First-principles data

When Ta_Ti in TiAl2Cl8 in #15 (1 out of 4) is calculated with DD-RSH-CAM, the calculated energy of the lowest unoccupied state relative to the highest occupied state is 4.211 eV, the cell spin magnetic moment is 9 μB and the largest local spin magnetic moment μ_spin is 1.922 μB.

When AsS2 in #5 is calculated with HISS, the calculated min. direct gap is 3.527 eV and the directional harmonic mean hole mass ⟨1/m_h*⟩⁻¹ is 0.752 mₑ.

When V_Hg^× (site 2 of 3) in wattersite (CrHg5O6) (24-atom supercell) is calculated with r2SCAN, the max. displacement of host atoms is 1.020 angstrom.

We ran r2SCAN+rVV10 on a (100)-oriented surface of ScGeSe in #129 (thickness t = 7.3 Å) and found that its electron affinity χ is 4.9 eV.

When a (100)-oriented surface of ScCuSSe in #12 (thickness t = 6.2 Å) is calculated with PET-OMat-S (machine-learned potential), the surface energy γ is 0.3 J m-2.

When MnFe2CuTe4 in #111 is calculated with PBEsol (remark: not the ground state; doubtful: the cell and its end members may not have kept one structure), the excess enthalpy over a mechanical mixture of P-43m MnCu3Te4 and P-43m MnFe3Te4 is 8.493 meV per atom.

When a (100) film of Ti2MoAl3 (about 8 Å thick (on the ordered crystal's own axes), with Ga for the outermost Al) is calculated with r2SCAN, the D(E) averaged from about 0.2 eV below to about 0.2 eV above E_F is 0.510 states/eV per atom.

We ran r2SCAN on H_i^× in Sr in #229 (32-atom supercell) and found that its max. displacement of host atoms is 0.220 angstrom.

When Fr2ZnTe2 in #15 is calculated with r2SCAN, the calculated width of the largest electronic gap close to E_F is 2.209 eV and the calculated energy of the lowest unoccupied state relative to the highest occupied state is 2.209 eV.

We ran PBEsol on LaZrN2 in #166 and found that its D(E) averaged from about 0.4 eV below to about 0.4 eV above E_F is 0.275 states/eV per atom.

When Co2Cu5 in #12 is calculated with PBEsol (remark: without LO-TO splitting), the top zone-centre optical mode is 274 cm^-1.

When Si3GeS4Se4 in #1 is calculated with r2SCAN+D3(BJ), the E_f is -0.6 eV atom⁻¹.

We ran PBEsol+DMFT on Sc2FeRh5B2 in #127 and found that its largest long-lived d-shell local moment in the paramagnetic state is 2.855 μB and its max. d-shell μ_inst is 2.994 μB.

We ran HSE06 on Ca2Rh3AgO8 in #160 and found that its calculated width of the largest electronic gap close to E_F is 1.747 eV and its calculated energy of the lowest unoccupied state relative to the highest occupied state is 0.502 eV.

When Ca substituting for Sr (next to 6 P and 8 Pd) in Sr2Pd3P3 in Immm (25% Ca) is calculated with optPBE-vdW, the D(E) averaged from about 0.4 eV below to about 0.4 eV above E_F is 0.380 states/eV per atom.

We ran rVV10 on a 2D slab of Sb2S3 in #11 (2L) and found that its cleavage energy is 0.4 J m-2.